Calculated properties

gaseous Mo(C6H6)(CO)2 (name: (benzene)dicarbonylmolybdenum) was studied in binary-encounter-Bethe (BEB) theory on G0W0 levels//ωB97X-D3(BJ) (remark: not checked against measurements), where its σ$_{max}$ (total electron-impact ionization) equals 27.7 Å² and its incident electron energy at maximum ionization cross section equals 74 eV.
gaseous Ru(acac)(cod) (name: (acetylacetonato)(1,5-cyclooctadiene)ruthenium) was studied in binary-encounter-Bethe (BEB) theory on G0W0 levels//ωB97X-D3(BJ) (remark: not checked against measurements), where its σ$_{max}$ (total electron-impact ionization) equals 46.2 Å² and its incident electron energy at maximum ionization cross section equals 73 eV.
Within binary-encounter-Bethe (BEB) theory on G0W0 levels//ωB97X-D3(BJ), gaseous TiCp2Cl2 (name: dichlorobis(cyclopentadienyl)titanium) (remark: not checked against measurements) is found to have a σ$_{max}$ (total electron-impact ionization) of 35.1 Å² and an incident electron energy at maximum ionization cross section of 70 eV.